At the scalar-relativistic r2SCAN level, the As–Cd pair (neutral atoms, isolated) (most stable electronic state found within the spin-unrestricted approach) shows a total spin squared ⟨S²⟩ at an interatomic distance of 0.7 Å of 0.75, a total spin squared ⟨S²⟩ at an interatomic distance of 0.8 Å of 0.75, a total spin squared ⟨S²⟩ at an interatomic distance of 0.9 Å of 0.75, a total spin squared ⟨S²⟩ at an interatomic distance of 1 Å of 0.76, a total spin squared ⟨S²⟩ at an interatomic distance of 1.1 Å of 0.75 and a total spin squared ⟨S²⟩ at an interatomic distance of 1.2 Å of 0.75.

According to scalar-relativistic r2SCAN, an isolated pair of neutral Xe and Re atoms (lowest electronic state found, spin-unrestricted) has a total spin squared ⟨S²⟩ at an interatomic distance of 2.6 Å of 8.78, a total spin squared ⟨S²⟩ at an interatomic distance of 2.8 Å of 8.79, a total spin squared ⟨S²⟩ at an interatomic distance of 3 Å of 8.79, a total spin squared ⟨S²⟩ at an interatomic distance of 3.25 Å of 8.79, a total spin squared ⟨S²⟩ at an interatomic distance of 3.5 Å of 8.79 and a total spin squared ⟨S²⟩ at an interatomic distance of 3.75 Å of 8.79.

At the scalar-relativistic r2SCAN level, the Ti–Ge pair (neutral atoms, isolated) (most stable electronic state found within the spin-unrestricted approach) shows a total spin squared ⟨S²⟩ at an interatomic distance of 0.25 Å of 0.38, a total spin squared ⟨S²⟩ at an interatomic distance of 0.3 Å of 0.00, a total spin squared ⟨S²⟩ at an interatomic distance of 0.35 Å of 0.00, a total spin squared ⟨S²⟩ at an interatomic distance of 0.4 Å of 0.00, a total spin squared ⟨S²⟩ at an interatomic distance of 0.45 Å of 2.01 and a total spin squared ⟨S²⟩ at an interatomic distance of 0.5 Å of 2.01.

At the scalar-relativistic r2SCAN level, the Ti–Ni pair (neutral atoms, isolated) (most stable electronic state found within the spin-unrestricted approach) shows a total spin squared ⟨S²⟩ at an interatomic distance of 1.8 Å of 2.03.